{"compound": "the reaction BH2OC(CF3)(CHC(CF3)(O))* → BHOC(CF3)(CHC(CF3)(O))* + H* on Rh(211)", "method": "RPBE//rev-vdW-DF2", "remark": "the top lies below the separated reactants or products", "intrinsic activation energy of the surface step, from the adsorbed reactant [eV]": -0.25, "ETS relative to the gas-phase reactant [eV]": -0.83}
{"compound": "a-Si3N4 with 4.3 NH2/nm² and 4.3 NH/nm²", "system": "reaction [C5H7O2]* + HfCp2Me2 → Me* + [C5H7O2]Hf(C5H5)2Me (HfCp2Me2 = bis(cyclopentadienyl)dimethylhafnium) at a full inhibitor layer of acetylacetone (enol) (bound by Hacac + NH2* → C5H7O2* + NH3; 3.4 per nm²), 1.16 nm² supercell", "method": "rev-vdW-DF2//r2SCAN+rVV10", "remark": "not checked against measurements; from a constrained structure, not a true saddle; its edge-sharing tetrahedra may be unusually reactive; one patch of a glass that a learned potential made; the slab has a lower form", "saddle-point energy relative to the isolated reactants [eV]": 4.51, "activation barrier relative to the adsorbed state [eV]": 5.17}
{"compound": "(0001) facet of Ti5Si3, Si/Ti-terminated, with adsorbed NH", "system": "surface cell area 1.44 nm²", "method": "optB88-vdW//rev-vdW-DF2", "remark": "not checked against measurements; the program warned about an electronic state", "ΔEf per adsorbate at 0.7 nm^-2 vs. NH3(g) and H2(g), mean [eV]": -2.06}
{"compound": "O interstitial in amorphous InGaZnO4", "system": "charge -2, as an oxide ion, with O bonded to Zn at 1.91 Å, In at 2.06 Å, Zn at 2.18 Å, In at 2.23 Å", "method": "r2SCAN", "remark": "a learned potential made the glass", "highest harmonic LVM wavenumber of the defect in a rigid host [cm⁻¹]": 658, "Bader charge on that O atom [e]": -1.30}
{"compound": "non-crystalline In–Ga–Zn oxide with [In]:[Ga]:[Zn] = 3:2:1", "system": "O atom (bonded to 3 In and 1 Ga; 2.51 Å from the defect) at interstitial H (charge +1; as a hydroxyl; nearest metals Ga at 2.4 Å, In at 2.6 Å, In at 2.9 Å, In at 2.9 Å and In at 3.1 Å)", "method": "r2SCAN", "remark": "not checked against measurements; a learned potential made the glass; includes a lasting rearrangement of the glass; without the cell's charged background, about 0.2 eV higher per unit of positive charge; with the core hole its sign may differ", "initial-state O 1s core-level shift (CLS) from the mean O binding energy in the defect-free film [eV]": 0.16, "initial-state oxygen 1s core-electron binding energy minus that of the same atom without the defect [eV]": -0.02}
{"compound": "Si", "space_group": "Fd-3m", "system": "fully relaxed (001)[110] shear deformation", "method": "r2SCAN", "remark": "this method missed its lab check", "ideal shear strength (ISS) taken as the first peak in true stress [GPa]": 16.9, "ratio of ideal shear strength to shear modulus": 0.204}
{"compound": "amorphous SiO2 with 4.1 OH per nm²", "system": "reaction [CH3O3S]* + Hf(NMe2)4 → NMe2* + [CH3O3S]Hf(NMe2)3 (Hf(NMe2)4 = tetrakis(dimethylamido)hafnium) at a full inhibitor layer of methanesulfonic acid (bound by MeSO3H + OH* → CH3SO3* + H2O; 3.4 per nm²), 1.45 nm² cell, gas at 10 Pa", "method": "transition-state theory on optB88-vdW//r2SCAN+rVV10", "remark": "not checked against measurements; an unconfirmed saddle; one patch of a glass that a learned potential made; the slab has a lower form; with estimated vibrations", "Arrhenius Ea of the reaction from the adsorbed state at 250 °C [eV]": 0.81, "decadic logarithm of the rate coefficient in s⁻¹ for reaction out of the adsorbed state at 250 °C": 5.3, "log kb (base 10, backward reaction, s⁻¹) at 250 °C": -1.3, "log10 of the reaction probability per surface collision at 250 °C": -7.2}
{"compound": "wurtzite-type ZnO", "system": "(0001) film, εxx = εyy = 0%, lowest unconstrained switching pathway found, 48 f.u. switched", "method": "r2SCAN+rVV10", "remark": "not checked against measurements", "polarisation switching barrier [meV per formula unit]": 69.5}
{"compound": "a free-standing (011) film of 8 cation layers cut from polar orthorhombic (Pca21) HfO2", "system": "polar axis c, with 1 × (3 O replaced by 2 N) on each face per 37 Å² cell", "method": "r2SCAN on r2SCAN+rVV10 geometries", "remark": "not checked against measurements; includes the effect of the field from its faces' net charge; rough, as the bare film leaves this phase", "energy of the substituted film plus released H2O minus that of the bare film plus consumed NH3, per 3 O replaced by 2 N [eV]": 5.236}
{"compound": "EtOH adsorbed on bare bixbyite Y2O3(111)", "system": "non-dissociative adsorption, θ = 0.52 nm⁻²", "method": "r2SCAN+rVV10", "remark": "at best metastable, as a reacted form is lower in r2SCAN+rVV10", "substrate deformation energy E_def,sub [eV]": 0.15, "ΔE_def of the adsorbate [eV]": 0.17, "interaction energy of adsorbate and substrate frozen in their adsorbed geometries [eV]": -1.64, "E_ads,nl (nonlocal dispersion part of the adsorption energy) [eV]": -0.21}
{"compound": "a-InGaO (In:Ga = 1:1)", "system": "In atom (bonded to 6 O at 2.13 to 2.58 Å), non-defective cell, melt-quench realization 2", "method": "r2SCAN with semicore states", "remark": "such values missed their lab check, which had only other elements; a learned potential made the glass", "C_Q(¹¹⁵In) [MHz]": -188}
{"compound": "SiCl4 adsorbed on bare monoclinic ZrO2(-111)", "system": "coverage 0.75 per nm², reacted: split into SiCl3 (on O and Zr) and Cl (on Zr), 1 Si-Cl bond opened", "method": "RPBE-D3//r2SCAN+rVV10", "remark": "not checked against measurements; other products may be lower", "reactive adsorption energy relative to the gas-phase molecule (negative = exothermic) [eV]": -2.16}
{"compound": "MoOF4(s) → MoOF4(g)", "system": "1D chain structure, P21/c, 8 f.u. per primitive cell", "method": "r2SCAN+rVV10//rev-vdW-DF2", "remark": "the same calculation in rev-vdW-DF2 missed its lab check on differences between like compounds", "vibrationless sublimation energy Δ_subE at 0 K [kJ mol⁻¹]": 82.5, "Δ_subH at 298 K [kJ mol⁻¹]": 77.7}
{"compound": "gas-phase reaction SiH3OCH(CH2N(CH3)2)(CH3) → Hdmap + SiH2", "system": "Hdmap: 1-dimethylamino-2-propanol", "method": "r2SCAN+rVV10//PBE0-D3(BJ)", "remark": "not checked against measurements", "reaction enthalpy at 298 K [kJ mol⁻¹]": 334.6}
{"compound": "a shorted capacitor of tetragonal (P4mm) KNbO3 (001) between TiC(001) electrodes", "system": "17 cation planes thick, ending in KO, rock-salt TiC strained to fit the film, abrupt single-domain model", "method": "PBEsol with a finer k-mesh on r2SCAN+rVV10 geometries", "remark": "the same calculation in r2SCAN+rVV10 missed its lab check; the electrode is strained by up to 8.1%; sensitive to the k-mesh; carriers spilled into the film in r2SCAN+rVV10, so barriers and fields reflect a pinned band edge, not the interface; includes any change in the interface's bonding", "switching-induced shift of the electron injection barrier (P away from minus toward the electrode) [eV]": 0.52}
{"compound": "gas-phase reaction In(NMe2)2 → In(NMe2) + NMe2", "method": "a collision-limit estimate on ωB97M-V//PBE0-D3(BJ)", "remark": "not checked against measurements; at the collision or kT/h limit", "log₁₀ of the upper-bound high-pressure-limit rate coefficient in s⁻¹ at 300 °C": 13.1, "log₁₀ of the upper-bound high-pressure-limit rate coefficient in s⁻¹ at 400 °C": 13.1}